Calculated properties

SiO2(101) (α-cristobalite, 4.9 single silanols/nm²), reaction O-H* + Mg(EtCp)2 → O-Mg(EtCp)* + EtCpH (first ligand exchange), 1.63 nm² supercell by RPBE//r2SCAN+rVV10 (remark: not checked against measurements; a ligand has slipped in that state) => ΔE_ads of the pre-reaction complex (negative when bound) 0.61 eV